DFT results

We ran vdW-DF-cx on trigonal HfPtSe2Te2 in P-3m1, #164 and found that its density of states within about 0.4 eV of the Fermi level is 0.222 states/eV per atom.